Task: estimate the HSE06 result for polar orthorhombic (Pca21) Hf0.5Zr0.5O2 with Er on 6.25% of the cation sites and compensating vacancies on 1.56% of the O sites (stress-free, one quasi-random Hf15Zr15Er2O63 cell, single domain, axis 1 the long one and 3 along the polarization as counted from fluorite) (remark: not checked against measurements).
Answer: piezoelectric charge coefficient (d33) -1.5 pm/V, piezoelectric charge coefficient (d31) -3.2 pm/V, piezoelectric charge coefficient (d32) -2.1 pm/V, piezoelectric charge coefficient (d15) -3.3 pm/V, piezoelectric charge coefficient (d24) 6.5 pm/V and thin-film piezoelectric coefficient d33,f along c, substrate-clamped -3.02 pm/V

Q: What does r²SCAN give for polar orthorhombic (Pca21) ZrO2 with Sc on 9.38% of the cation sites and V on 9.38% of the cation sites (stress-free, one quasi-random Zr26Sc3V3O64 cell, single domain, axis 1 the long one and 3 along the polarization as counted from fluorite) (remark: not checked against measurements; functionals disagree widely)?
A: The piezoelectric charge coefficient (d33) is -1.2 pm/V and the thin-film piezoelectric coefficient d33,f along c, substrate-clamped is -2.02 pm/V.

Q: What does LDA give for Ga-doped wurtzite AlN with Ga on 8.33% of cation sites (fully relaxed, single Al$_{44}$Ga$_4$N$_{48}$ SQS, single domain) (remark: the same calculation in r2SCAN+rVV10 missed its lab check)?
A: The piezoelectric charge coefficient (d33) is 5.4 pm/V, the piezoelectric charge coefficient (d31) is -2.3 pm/V, the piezoelectric charge coefficient (d15) is -3.2 pm/V and the thin-film piezoelectric coefficient d33,f along c, substrate-clamped is 4.09 pm/V.

Q: What does LDA give for polar orthorhombic (Pca21) ZrO2 with Al on 3.12% of the cation sites, Ga on 3.12% of the cation sites and compensating vacancies on 1.56% of the O sites (stress-free, one quasi-random Zr30AlGaO63 cell, single domain, axis 1 the long one and 3 along the polarization as counted from fluorite) (remark: not checked against measurements; functionals disagree widely)?
A: The piezoelectric charge coefficient (d33) is -4.2 pm/V and the thin-film piezoelectric coefficient d33,f along c, substrate-clamped is -5.89 pm/V.

Task: estimate the r²SCAN result for Zn-Ta co-doped wurtzite AlN with 25% Zn and 12.5% Ta on the cation sites (fully relaxed, single Al$_{30}$Zn$_{12}$Ta$_6$N$_{48}$ SQS, single domain) (remark: the same calculation in r2SCAN+rVV10 missed its lab check).
Answer: piezoelectric charge coefficient (d33) 8.1 pm/V, piezoelectric charge coefficient (d31) -3.0 pm/V, piezoelectric charge coefficient (d15) -2.6 pm/V and thin-film piezoelectric coefficient d33,f along c, substrate-clamped 5.74 pm/V

Q: What does r²SCAN give for Pca2₁ ZrO$_2$ with La on 6.25% and W on 3.12% of the cation sites (stress-free, one Zr$_{29}$La$_2$WO$_{64}$ SQS, monodomain, 1 = long axis, 3 = polarization direction with fluorite as the nonpolar reference) (remark: not checked against measurements)?
A: The piezoelectric charge coefficient (d33) is -2.1 pm/V, the piezoelectric charge coefficient (d31) is -7.3 pm/V, the piezoelectric charge coefficient (d32) is -3.0 pm/V, the piezoelectric charge coefficient (d15) is -6.0 pm/V, the piezoelectric charge coefficient (d24) is 9.2 pm/V and the thin-film piezoelectric coefficient d33,f along c, substrate-clamped is -4.78 pm/V.

Q: What does HSE06 give for wurtzite AlN with B on 16.7% of the cation sites and Lu on 16.7% of the cation sites (stress-free, one quasi-random Al32B8Lu8N48 cell, single domain) (remark: the same calculation in r2SCAN+rVV10 missed its lab check)?
A: The piezoelectric charge coefficient (d33) is 10.0 pm/V, the piezoelectric charge coefficient (d31) is -4.3 pm/V, the piezoelectric charge coefficient (d15) is -2.3 pm/V and the thin-film piezoelectric coefficient d33,f along c, substrate-clamped is 6.42 pm/V.

Task: estimate the r²SCAN result for polar orthorhombic (Pca21) HfO2 with Y on 6.25% of the cation sites, Sc on 6.25% of the cation sites and compensating vacancies on 3.12% of the O sites (stress-free, one quasi-random Hf28Y2Sc2O62 cell, single domain, axis 1 the long one and 3 along the polarization as counted from fluorite) (remark: not checked against measurements).
Answer: piezoelectric charge coefficient (d33) -1.2 pm/V, piezoelectric charge coefficient (d31) -2.0 pm/V, piezoelectric charge coefficient (d32) -2.0 pm/V, piezoelectric charge coefficient (d15) -1.4 pm/V, piezoelectric charge coefficient (d24) 7.0 pm/V and thin-film piezoelectric coefficient d33,f along c, substrate-clamped -2.43 pm/V

Task: estimate the LDA result for Mg-Hf co-doped wurtzite GaN with 12.5% Mg and 12.5% Hf on the cation sites (fully relaxed, single Ga$_{36}$Mg$_6$Hf$_6$N$_{48}$ SQS, single domain) (remark: the same calculation in r2SCAN+rVV10 missed its lab check).
Answer: piezoelectric charge coefficient (d33) 8.9 pm/V, piezoelectric charge coefficient (d31) -3.6 pm/V, piezoelectric charge coefficient (d15) -3.6 pm/V and thin-film piezoelectric coefficient d33,f along c, substrate-clamped 5.83 pm/V

Q: What does r²SCAN+rVV10 give for Pca2_1 Hf$_{0.5}$Zr$_{0.5}$O$_2$:(La,Sc) with 3.12% La and 3.12% Sc on the cation sublattice and 1.56% charge-compensating V_O on the O sublattice (stress-free, one Hf$_{15}$Zr$_{15}$LaScO$_{63}$ SQS, monodomain, 1 = long axis, 3 = polarization direction with fluorite as the nonpolar reference) (remark: not checked against measurements)?
A: The piezoelectric charge coefficient (d33) is -2.5 pm/V, the piezoelectric charge coefficient (d31) is -1.9 pm/V, the piezoelectric charge coefficient (d32) is -3.2 pm/V, the piezoelectric charge coefficient (d15) is -2.6 pm/V, the piezoelectric charge coefficient (d24) is 6.9 pm/V and the thin-film piezoelectric coefficient d33,f along c, substrate-clamped is -4.10 pm/V.

Task: estimate the r²SCAN result for Zn-Nb co-doped wurtzite GaN with 33.3% Zn and 16.7% Nb on the cation sites (fully relaxed, single Ga$_{24}$Zn$_{16}$Nb$_8$N$_{48}$ SQS, single domain) (remark: the same calculation in r2SCAN+rVV10 missed its lab check).
Answer: piezoelectric charge coefficient (d33) 7.4 pm/V, piezoelectric charge coefficient (d31) -2.8 pm/V, piezoelectric charge coefficient (d15) -2.0 pm/V and thin-film piezoelectric coefficient d33,f along c, substrate-clamped 5.16 pm/V

Task: estimate the r²SCAN result for polar orthorhombic (Pca21) HfO2 with Zr on 50% of the cation sites, with the dopants filling adjacent cation planes in turn, normal to the polar phase's a axis (stress-free, Hf16Zr16O64 cell, single domain, axis 1 the long one and 3 along the polarization as counted from fluorite) (remark: not checked against measurements).
Answer: piezoelectric charge coefficient (d33) -1.8 pm/V, piezoelectric charge coefficient (d31) -3.6 pm/V, piezoelectric charge coefficient (d32) -2.3 pm/V, piezoelectric charge coefficient (d15) -3.3 pm/V, piezoelectric charge coefficient (d24) 7.4 pm/V and thin-film piezoelectric coefficient d33,f along c, substrate-clamped -3.51 pm/V